- (11-20) surface of 4H-SiC with H adsorbed on the remaining sites, reaction F* + H* → HF(g) (recombinative desorption) at two bonded surface atoms (Si-F and C-H), 1.07 nm² cell: r²SCAN+rVV10 (remark: charges from the smooth valence density) net charge on the reacting C atom from Bader analysis of the transition state -2.63 e, net charge on the reacting Si atom from Bader analysis of the transition state 2.63 e, net charge on the reacting F atom from Bader analysis of the transition state -0.79 e, net charge on the reacting H atom from Bader analysis of the transition state 0.70 e